DFT results

r²SCAN+rVV10 predicts that RuSbP (space group Pmn21) has an E_form of -0.44 eV per atom. r²SCAN+rVV10 gives Li2IrPt (space group P-6m2) an E_form of -0.39 eV per atom. r2SCAN gives AlHSnSr (space group P3m1, no. 156) an E_form of -0.55 eV per atom. r2SCAN gives LiIO3 (space group P63) an E_form of -1.00 eV per atom. Experimentally, it has a formation enthalpy of -120.31 kcal/mol (298 K). r2SCAN predicts that BBeTa (space group I4₁md, no. 109) has an E_form of -0.73 eV per atom. r2SCAN gives CdCrS₂ (space group I2₁2₁2₁, no. 24) an E_form of -0.72 eV per atom. r2SCAN gives CaCd₃Hg₂ (space group P6/mmm, no. 191) an E_form of -0.21 eV per atom. r²SCAN+rVV10 predicts that HOTl (space group P2₁3, no. 198) has an E_form of -0.88 eV per atom. Experiment gives HOTl (phase not stated) a formation enthalpy of -240.4 kJ/mol (298.15 K).